Compound, Space group, Method, Spectral reflectance R(λ) at 450 nm [%], Spectral reflectance R(λ) at 550 nm [%], Spectral reflectance R(λ) at 633 nm [%], Spectral reflectance R(λ) at 650 nm [%]
Y₂MgZn₁₆, No. 160, r²SCAN, 68, 62, 60, 59